Computed values

r²SCAN+rVV10 run on P-6m2 WC(10-10) on Fm-3m Li3Sb(100) finished: shortest distance across the interface = 2.18 angstrom, interface dipole potential = 3.26 eV
r²SCAN+rVV10 with HSE06 band edges run on film of cubic SiGe(110) on tetragonal SrAu₂O₄(110) finished: valence band lineup (SiGe measured from SrAu₂O₄) = 1.84 eV, conduction band lineup (SiGe measured from SrAu₂O₄) = -0.279 eV
DFT-PBEsol run on Lu4Nb5Mo3Ga6C6 [Cm], (133) surface finished: E_surf = 2.03 J m-2
r²SCAN+rVV10 with HSE06 band edges run on film of monoclinic BiVO₄(110) on monoclinic Nb₂O₅(001) finished: valence band lineup (BiVO₄ measured from Nb₂O₅) = 1.11 eV, conduction band lineup (BiVO₄ measured from Nb₂O₅) = 0.139 eV
r²SCAN+rVV10 with HSE06 band edges run on film of TiO₂(110) [P4₂/mnm] on orthorhombic Si₂N₂O(110) finished: valence band lineup (TiO₂ measured from Si₂N₂O) = -1.31 eV, conduction band lineup (TiO₂ measured from Si₂N₂O) = -4.58 eV
r²SCAN+rVV10 run on cubic SiC₂N₄(111) deposited on cubic C(111) finished: shortest distance across the interface = 1.42 angstrom
r²SCAN+rVV10 run on hexagonal MoS₂(0001) deposited on hexagonal WS₂(0001) finished: ideal work of separation = 0.352 J m-2, shortest distance across the interface = 3.54 angstrom, interface dipole potential = 0.0375 eV
r²SCAN+rVV10 with HSE06 band edges run on Fm-3m LiCl(100) on P-3m1 AgScSe2(10-14) finished: valence band lineup (LiCl measured from AgScSe₂) = -3.59 eV, conduction band lineup (LiCl measured from AgScSe₂) = 2.95 eV
r²SCAN+rVV10 run on Pm-3m Ti3InN(111) on P63mc AlN(10-10) (remark: this method failed a lab check: work of separation) finished: ideal work of separation = 3.27 J m-2
r²SCAN+rVV10 run on fcc Pd(111) deposited on tetragonal CuAl₂(101), fit 2 finished: ideal work of separation = 4.28 J m-2, shortest distance across the interface = 2.33 angstrom, Φ(Pd) − Φ(CuAl₂) = 0.647 eV
r²SCAN+rVV10 run on fcc Al(100) deposited on hexagonal PbI₂(0001) finished: shortest distance across the interface = 3.65 angstrom, interface dipole potential = 0.138 eV
DFT-r2SCAN run on Al/BeTe(001) finished: energy per unit interface area = 0.698 J m-2
r²SCAN+rVV10 with HSE06 band edges run on Ti₃C₂Cl₂/1L-antimonene junction (remark: this method failed a lab check: a barrier's change between two contacts, against spectra) finished: electron injection barrier = 1.16 eV, hole injection barrier = 0.305 eV
r²SCAN+rVV10 with HSE06 band edges run on P-3m1 HfS2(0001) on Pna21 MgSiN2(100) finished: valence band lineup (HfS₂ measured from MgSiN₂) = 0.374 eV, conduction band lineup (HfS₂ measured from MgSiN₂) = -3.37 eV
r²SCAN+rVV10 run on P42/mnm MgF2(100) on I41/amd ZrSiO4(110), fit 2 finished: ideal work of separation = 1.85 J m-2, shortest distance across the interface = 2.02 angstrom, interface dipole potential = -0.174 eV
r²SCAN+rVV10 with HSE06 band edges run on TiO₂(101) [I4₁/amd] covered by hexagonal YGa₂(0001) (remark: this method failed a lab check: a barrier's change between two metals on one substrate) finished: electron injection barrier = 0.0439 eV, hole injection barrier = 3.55 eV